Computed values

compound  symmetry  case  method  work function φ [eV]
Nb5GaB2  I4/mcm  (100) slab  DFT (r2SCAN)  3.36